Calculated properties

According to DD-PBE0 on HSE06 geometries, the gallium-boron pair (Ga_{Si}–B_{Si}) in c-elemental silicon (charge -1, spin 1/2, about C3v symmetry, nucleus: Si with 4 Si at 2.36 to 2.40 Å, 3.63 Å from the atom with the most spin, mean of 3 alike) (remark: probably depends on the cell's size) has an atomic spin population (Voronoi partitioning) of 0.037 electrons.